Computed values

Calculations on C49 hafnium disilicide (Cmcm) with anisotropic Eliashberg theory in r2SCAN yield a T_c (anisotropic Eliashberg, r2SCAN) of 0.0 K.

Calculations on tetragonal V4Ru5Zn (P4/mmm) with r²SCAN yield a bulk modulus B of 244 GPa.

With r²SCAN, we obtain for hexagonal Ni7B3 (P63mc) a net magnetic moment μ of 0.00 μB/atom.

Calculations on monoclinic Cu2MgSiTe3S (Cm) with r²SCAN yield a net magnetic moment μ of 0.00 μB/atom.

Calculations on Mg2GaSbO6 (R3) (temperature: 300) with Boltzmann equation in r2SCAN yield a κ_l,avg (300 K, phonon BTE, r2SCAN) of 10.97 W/m·K, a minimum over directions of the r2SCAN lattice thermal conductivity (LTC) at 300 K of 10.32 W/m·K, a κ_L,max/κ_L,min at 300 K (r2SCAN, BTE) of 1.09, a mean relative spectral width of the phonon modes at 300 K from Boltzmann transport theory at the r²SCAN level of 1.41 % and a fraction of the phonon thermal conductivity carried by interband tunneling at 300 K (r2SCAN BTE) of 2.93 %.

Calculations on orthorhombic Gd3SbO7 (Cmcm) with r²SCAN yield a V/N of 13.7 Å^3/atom.

Experiment gives SnTe (Fm-3m) a formation enthalpy of -15.04 kcal/mol. With r2SCAN+rVV10, we obtain for rock-salt SnTe (Fm-3m) an E_f of -0.29 eV per atom.

Calculations on rhombohedral TiCo4Al3 (R-3m) with r²SCAN yield a net magnetic moment μ of 0.00 μB/atom.

Calculations on rhombohedral TlSbF6 (thallium(I) hexafluoroantimonate) (R-3) with r2SCAN+rVV10 yield a V/N of 15.4 Å^3/atom.

Calculations on TaW7 (P4/mmm) with optB86b-vdW yield an E_f of -0.05 eV per atom.

With r²SCAN, we obtain for the (107) surface of Hf2Cd (I4/mmm) a workfunction of 3.85 eV.

Calculations on double perovskite Ba2ScNbO6 (Fm-3m) with Boltzmann equation in r2SCAN yield a r2SCAN coherence fraction κ_C/(κ_P + κ_C) at 300 K of 7.30 %, a κ_L,max/κ_L,min at 300 K (r2SCAN, BTE) of 1.00, a lattice thermal conductivity along the least conductive direction at 300 K (BTE, r2SCAN) of 6.93 W/m·K, a r2SCAN average phonon linewidth-to-frequency ratio at 300 K of 2.2 % and a κ_l,avg (300 K, phonon BTE, r2SCAN) of 6.93 W/m·K.

Calculations on cementite-type Pd3P with phonons alone in PBEsol, at 300 K yield an electron mean free path λ (300 K) of 5.1 nm.

Calculations on rhombohedral Cr2Sb2O11 (R32) with r2SCAN+U yield a density of 4.16 g cm⁻³ and an energy relative to the most stable decomposition products of 61 meV atom⁻¹.

Calculations on orthorhombic ScInS3 (Cmc21) with HSE06+D3 yield a theoretical E_g (direct) of 2.56 eV, a density of 3.97 g cm⁻³ and an energy relative to the most stable decomposition products of 78 meV atom⁻¹.

Calculations on cubic ordered InSb0.25P0.75 (P-43m) with r2SCAN+rVV10 yield a bulk modulus B of 63 GPa.

With r2SCAN+rVV10, we obtain for KNaSe (Pnma) a modulus of rigidity of 15 GPa and a modulus of elasticity of 38 GPa.

With HSE, we obtain for orthorhombic Hf2BN (Cmcm) a theoretical band gap of 0.00 eV.

Calculations on NaCdSbS3 (C2/c) with r2SCAN+rVV10 yield a modulus of rigidity of 17 GPa and a modulus of elasticity of 43 GPa.

With r²SCAN, we obtain for orthorhombic zinc tin nitride (Pna21) a lattice thermal conductivity along the most conductive direction at 300 K (BTE, r2SCAN) of 46.81 W/m·K and a relative increase in r²SCAN κ_lat at T = 300 K on removing phonon-isotope scattering of 16.5 %.

With r²SCAN, we obtain for ZnGa2GeN4 (Pmn21) (temperature: 300, grain: 20) a lattice thermal conductivity along the most conductive direction at 300 K (BTE, r2SCAN) of 97.76 W/m·K, an isotope-pure κ_ph at T = 300 K, averaged over directions (BTE, r2SCAN) of 100.50 W/m·K, a four-phonon scattering rate of heat-carrying phonons normalized to their total rate at 300 K (Boltzmann equation, r2SCAN functional) of 3.7 %, a thermal-conductivity-weighted median phonon mean free path at 300 K from r2SCAN BTE calculations of 585.0 nm, an aa component of the lattice thermal conductivity tensor at 300 K (BTE with r2SCAN force constants) of 88.46 W/m·K and a phonon thermal conductivity along b at 300 K from r²SCAN Boltzmann transport calculations of 90.47 W/m·K.

With r²SCAN, we obtain for tetragonal NdScSb (I4/mmm) an imaginary part of the interband dielectric function averaged over 800–2500 nm of 19.6, a spectrally averaged (700–1350 nm) volume-normalised absorption of a small nanosphere in water of 7.4 μm² per μm³ and a spectrally averaged (400–700 nm) volume-normalised absorption of a small nanosphere in water of 15.9 μm² per μm³.

Calculations on the (110) surface of L12 MnZn3 (Pm-3m) with r²SCAN yield a workfunction of 4.35 eV.

Calculations on trigonal AlSiO3 (P-31m) with r2SCAN+rVV10 yield a lattice thermal conductivity along the most conductive direction at 300 K (BTE, r2SCAN) of 72.38 W/m·K.

Calculations on tetragonal In2TeS2 (I41md) with strained cells' stresses (r2SCAN+rVV10) yield a longitudinal elastic constant supplied to AMSET of 38 GPa.

With HSE, we obtain for alpha-lithium boronitride a theoretical E_g (direct) of 5.23 eV.

In the lab, MnMoO4 (C2/m) shows a refractive index of 2.11 (mean index, strongly birefringent). With r2SCAN+U, we obtain for α-manganese(II) molybdate (gap: own, wavelength: 589, thickness: 100) a theoretical energy of the absorption threshold above the fundamental gap of 0.14 eV, a theoretical Kane energy E_P of the lowest direct interband transition of 0.00 eV, an optical constant n at 589 nm of 2.29 and a birefringence at a wavelength of 589 nm of 0.091.

Calculations on monoclinic Li6ZnGe2 (C2/m) with r²SCAN yield a net magnetic moment μ of 0.00 μB/atom.

With an optimally tuned hybrid (PBE-based), we obtain for monoclinic ordered Ga0.75Al0.25N (Pm) a tuned short-range exact-exchange mixing parameter of 26.4 % and a position variance ⟨r²⟩ − ⟨r⟩² of the tuning Wannier function of 1.34 Å².

Calculations on LaCuAl6 (P4/mmm) with r²SCAN yield an E_f of -0.32 eV per atom.

With r²SCAN, we obtain for FeSi-type ruthenium monosilicide a lattice thermal conductivity along the most conductive direction at 300 K (BTE, r2SCAN) of 15.94 W/m·K and a relative increase in r²SCAN κ_lat at T = 300 K on removing phonon-isotope scattering of 4.16 %.

With r²SCAN, we obtain for the A15 V3Au (2 1 1) surface (Pm-3n) a surface energy per unit area of 2.26 J m⁻².